Simulation summary

GGA-PBEsol gives orthorhombic Sc2Pt2Al in Immm (at the lattice parameters of Sc2Co2Al) a K0 of 256 GPa. SevenNet-0 (machine-learned potential) gives tetragonal Ba2Y2O5 in P4/mmm a K0 of 94 GPa.